Computed values

compound, space group, case, theory, result, experimental value
WTi₃C₄, "Pmm2, orthorhombic", -, GGA-PBEsol, heat of formation -0.18 eV per atom, -
α-iron disilicide, -, under biaxial strain of -2.4% in the (001) plane, rev-vdW-DF2, electronic density of states near the Fermi level (within about 0.2 eV) 0.377 states/eV per atom; ⟨vF⟩ 2.739 10⁵ m/s; energy difference ΔE with respect to the unstrained lattice 17.82 meV atom⁻¹; average in-plane stress (tensile positive) -10.02 GPa, -
MgCd₂Hg₂Te₅, "I-4m2, tetragonal", -, PET-MAD-S 1.6 (machine-learned potential), heat of formation -0.54 eV per atom, -
NaLi₂BN₂, "I4/mmm, tetragonal", -, GGA-PBEsol, mean high-frequency relative permittivity 3.465; directionally averaged long-wavelength refractive index 1.861; refractive index difference ne − no 0.251, -
BaSeBr, "Immm, orthorhombic", -3% uniaxial strain parallel to [010], r²SCAN, average volume per atom 36.6 A^3/atom, -
NiS₂ (nickel disulfide), "Pa-3, cubic", with the lattice vectors of AgS₂, LAK, maximum atom-resolved spin moment 1.567 Bohr magnetons, "unstrained NiS2 (phase not stated): ordered moment = 1.17 μB (for Ni, composite of two coexisting orderings, below weak-ferromagnetic Curie point, non-unique structure model, neutron diffraction)"
B₄PAs₂Sb, "R3m, rhombohedral", -, HSE, theoretical band gap 1.14 eV, -
Ti₃Mo₃SnGe, "R3, rhombohedral", -, LDA+SOC, electronic density of states near the Fermi level (within about 0.2 eV) 1.105 states/eV per atom, -
In₂AlGa₃As₄Sb₂, "Cm, monoclinic", -, r²SCAN, ρ 5.208 g/cm^3; nearest-neighbor distance averaged over all atoms 2.538 Å; cell parameter a 18.44 Å; unit-cell parameter b 4.230 Å; unit cell dimension c 8.487 Å; conventional-cell β 103.6 °, -
Cs₂ZnSiTe₄, "I-42m, tetragonal", -, PET-OMat-S (machine-learned potential), average volume per atom 38.7 A^3/atom, -
LiAuSb₂, "C2/m, monoclinic", -, TASK, electronic density of states near the Fermi level (within about 0.2 eV) 0.344 states/eV per atom; ⟨vF⟩ 7.712 10⁵ m/s, -
TiIrCo₂, "P4/mmm, tetragonal", -, HSE, theoretical band gap 0.00 eV, -
BaMgZnGa2, I-4m2, -1% uniaxial strain along [110], PBEsol+D3(BJ), electronic density of states near the Fermi level (within about 0.2 eV) 0.454 states/eV per atom; energy difference ΔE with respect to the unstrained lattice 0.494 meV atom⁻¹; uniaxial tensile stress (negative in compression) -0.786 GPa, -
SrCaAu₂Zn, "Imm2, orthorhombic", -1% uniaxial strain parallel to [001], r2SCAN-L, electronic density of states near the Fermi level (within about 0.2 eV) 0.444 states/eV per atom, -
BaCoAsO₆, "P312, trigonal", -, GGA-PBEsol, isotropic shear modulus μ (Hill approximation) 45.78 GPa; modulus of elasticity (Hill average) 120.5 GPa; c11 219.4 GPa; c12 100.1 GPa; c13 61.72 GPa; c33 139.8 GPa, -
Ti8In, I4/mmm, -, PET-OMat-S (machine-learned potential), c44 66.16 GPa; polycrystalline Poisson's ratio ν (Hill average) 0.329; longitudinal wave velocity of the polycrystalline aggregate 5.402 km/s; vt (polycrystal) 2.729 km/s; Debye temperature from elastic wave velocities 349.0 K, -